First-principles data

cubic AgCsTe (space group #198) / r²SCAN / shear modulus 5 GPa / Young's modulus 15 GPa
orthorhombic MoTaTe<sub>4</sub> (space group #51) / r²SCAN+D4 / shear modulus 25 GPa / Young's modulus 61 GPa